DFT results

Formula  Method  Remark  Net moment without 4f moments [μB per formula unit]
perovskite ErVO3  r2SCAN+U  4f levels left out  2